Simulation summary

* trigonal CsZnInCl$_6$ (P312, No. 149): PET-OMat-S (machine-learned potential) volume per atom 33.1 Å³/atom
* half-Heusler ScNiSb: HSE06 calculated minimum vertical band gap 1.559 eV
* monoclinic HfSTe (P2$_1$/m, No. 11), 2D sheet, 2 monolayers: r2SCAN+D3(BJ) mean nearest-neighbor separation 2.644 angstrom, thickness between the outermost atoms 10.32 angstrom, average interlayer spacing 6.686 angstrom
* tetragonal strontium molybdate: DD-r2SCANH calculated largest energy gap near the Fermi level 6.884 eV, calculated electronic gap between occupied and empty levels 6.884 eV
* tetragonal WRuNi$_2$ (I4/mmm, No. 139), (100) facet, 7.3 Å thick: optPBE-vdW DOS near E$_F$ (about ±0.2 eV) 1.062 states/eV per atom
* InGaS2 (C2/c), (001) surface, 11.9 Å film: HSE06 calculated minimum vertical band gap 1.923 eV
* monoclinic ordered AlP$_{0.8}$Sb$_{0.2}$ (Cm, No. 8): PBEsol (remark: doubtful: it relaxed to a cell whose proportions differ from the given one's by over 8%) DOS near E$_F$ (about ±0.4 eV) 0.064 states/eV per atom
* zinc blende indium phosphide, point defect Ir$_{In}$, 1/16 substitution: DD-RSH-CAM (remark: doubtful) net magnetic moment of the simulation cell (spin only) 1.995 μB
* monoclinic Ti$_2$CrN$_3$ (C2/m, No. 12): PBEsol+DMFT maximum long-time d-shell magnetic moment in the paramagnetic phase 1.669 μB, max. instantaneous d moment 2.325 μB
* Pd3Cu (Pm-3m), (311) surface, 11.5 Å film: PBEsol (remark: doubtful) DOS near E$_F$ (about ±0.2 eV) 1.093 states/eV per atom
* Nb2TiVO8 (Imm2), F substituting for O (site 1 of 4), 1 in 24: HSE06 (remark: doubtful: it includes the strain energy of another functional's geometry) substitutional energy -0.53 eV
* radium telluride, film, in (110) orientation,, slab thickness of about 13 Å: r2SCAN conduction band minimum below the vacuum level 2.22 eV
* niobium oxide dibromide, vanadium at the Nb position in a sheet, 1/8 substitution: r2SCAN substitutional energy 0.89 eV
* TiSi3C4 (Cm): r2SCAN+D3(BJ)-ATM calculated band gap 2.02 eV
* monoclinic Hg$_2$ZnSTe$_2$ (Cm, No. 8), neutral point defect V$_{S}$ (next to 1 Hg and 3 Zn), 36-atom cell, chemical potentials of the pure elements: r2SCAN (remark: doubtful: it includes the strain energy of another functional's geometry) E$_{form}$ 1.57 eV
* orthorhombic arsenic dioxide (Pnma, No. 62), 2D sheet, 2 monolayers: r2SCAN+D3(BJ) conduction band minimum below the vacuum level 4.94 eV
* monoclinic Ge$_3$As$_2$P (C2/m, No. 12): rev-vdW-DF2 (remark: doubtful: the gap is so narrow that the bands may be inverted) hole effective mass m$_h$* harmonically averaged over directions 0.261 m_e
* tetragonal Ni$_2$CuIn (I-4m2, No. 119), neutral point defect V$_{In}$, 32-atom cell, chemical potentials of the pure elements: r2SCAN+rVV10 E$_{form}$ 2.45 eV
* monoclinic CdSnZnO$_3$ (P2$_1$/m, No. 11), (010) facet, 6.6 Å thick: PBEsol (remark: doubtful) calculated minimum vertical band gap 1.000 eV
* Hf2ZrS4Se2, sheet: PBEsol conduction band minimum below the vacuum level 5.20 eV
* triclinic ordered Ir$_2$Te$_{0.75}$S$_{2.25}$ (P1, No. 1): r2SCAN E$_{form}$ -0.32 eV per atom
* tetragonal Cs$_4$O$_5$At (I4, No. 79): r2SCAN+D3(BJ)-ATM DOS near E$_F$ (about ±0.4 eV) 0.274 states/eV per atom
* tetragonal gallium arsenide (P4$_2$/mnm, No. 136), (100) facet, 17.3 Å thick: PBEsol valence band maximum below the vacuum level 5.04 eV [measured: GaAs (F-43m): ionisation energy = 5.4 eV (single crystal, (100) face, 298 K, photoemission yield spectroscopy)]
* hexagonal Nb$_2$RhAl$_3$ (P6$_3$/mmc, No. 194), (10-10) facet, 9.0 Å thick: r2SCAN work function Φ 3.92 eV
* KCd2F5 (Immm), neutral H interstitial, 32-atom cell, from the pure elements: r2SCAN E$_{form}$ 1.58 eV
* rock salt potassium chloride: r2SCAN lattice constant a 6.290 angstrom [measured: a = 6.29 Å (300 K)]
* Mo2SeTe3 (Cm), sheet, 2 layers: r2SCAN+rVV10 m$_e$* 0.67 m_e
* monoclinic ordered InP$_{0.25}$As$_{0.75}$ (Pm, No. 6), point defect S$_{P}$, 1/4 substitution: r2SCAN (remark: doubtful) substitutional energy -0.10 eV
* Mo2GaC, (10-10) film, about 8 Å thick, with Sn for the outermost Ga: PBEsol work function Φ 4.32 eV
* trigonal Y$_3$RuGa$_3$Ge$_2$ (P31m, No. 157): PBEsol DOS near E$_F$ (about ±0.4 eV) 0.369 states/eV per atom
* alpha-boron (R-3m, No. 166), point defect S$_{B}$ (7-fold site), with 8.33% sulfur: PBEsol net magnetic moment of the simulation cell (spin only) 0.935 μB, maximum atom-resolved spin moment 0.265 μB
* hexagonal TiPdAl (P6$_3$/mmc, No. 194), (10-10) facet, 3.8 Å thick: PBEsol surface energy per unit area 2.11 J/m^2